{"formula": "Pt5Au", "sg": "No. 65", "xc": "PBEsol", "theoretical energy band gap [eV]": 0.00}